Fm3̄m BaO (100) contacted by Pnma Ir₂Si (100) by r2SCAN+rVV10 with HSE06 band edges (remark: this method failed a lab check: a barrier's change between two metals on one substrate) -> n-type Schottky barrier 0.977 eV, p-type Schottky barrier 2.25 eV
Fm3̄m CaO (100) contacted by Cmcm LaRh (111) by r2SCAN+rVV10 with HSE06 band edges (remark: this method failed a lab check: a barrier's change between two metals on one substrate) -> n-type Schottky barrier 1.82 eV, p-type Schottky barrier 3.49 eV